c-elemental silicon, manganese at a substitutional site, charge -1, spin 2, about Cs symmetry, nucleus: Si with 4 Si at 2.33 to 2.36 Å, 3.87 Å from the atom with the most spin, mean of 2 alike by HSE (remark: may be spin-contaminated; the isotropic part lacks core polarization) -> ²⁹Si isotropic hyperfine coupling constant -4.05 MHz, A$_{dip}$(²⁹Si) (A∥ = A$_{iso}$ + 2A_dip) -0.37 MHz
α-quartz SiO2 (P3221), N on O's site next to interstitial Cu, charge +1, spin 1/2, about C1 symmetry, nucleus: Si with 3 O at 1.60 to 1.64 Å and 1 N at 1.68 Å, 2.77 Å from the atom with the most spin, mean of 2 alike by DD-PBE0 on HSE06 geometries (remark: the isotropic part lacks core polarization) -> ²⁹Si isotropic hyperfine coupling constant 8.69 MHz, A$_{dip}$(²⁹Si) (A∥ = A$_{iso}$ + 2A_dip) -0.74 MHz
4H-carborundum (P6$_{3}$mc), silicon-site vacancy next to a fluorine atom occupying a carbon lattice site, 4H polytype, charge +1, spin 1, on the hexagonal site of Si and the quasi-cubic site of C, about Cs symmetry, nucleus: Si with 4 C at 1.83 to 1.91 Å, 1.83 Å from the atom with the most spin, mean of 2 alike, the lower in isotropic coupling's size of 2 such by PBEsol on HSE06 geometries (remark: the isotropic part lacks core polarization) -> ²⁹Si isotropic hyperfine coupling constant 9.17 MHz, A$_{dip}$(²⁹Si) (A∥ = A$_{iso}$ + 2A_dip) -0.29 MHz
zinc-blende SiGe, hydrogen interstitial next to a carbon atom occupying a silicon lattice site, an ordered alloy, charge 0, spin 1/2, about C3v symmetry, nucleus: Si with 4 Ge at 2.35 to 2.40 Å, 2.35 Å from the atom with the most spin, mean of 3 alike by r2SCAN on HSE06 geometries (remark: the isotropic part lacks core polarization) -> ²⁹Si isotropic hyperfine coupling constant 11.7 MHz, A$_{dip}$(²⁹Si) (A∥ = A$_{iso}$ + 2A_dip) 0.81 MHz
beta-Si3N4 (P63/m), Al on Si's site next to a vacancy of N, charge -1, spin 1/2, on the N site with 3 Si at a mean 1.73 Å, about Cs symmetry, nucleus: Si with 3 N at 1.76 to 1.78 Å, with the most spin by DD-PBE0 on HSE06 geometries (remark: the isotropic part lacks core polarization) -> ²⁹Si isotropic hyperfine coupling constant -732 MHz, A$_{dip}$(²⁹Si) (A∥ = A$_{iso}$ + 2A_dip) -34.5 MHz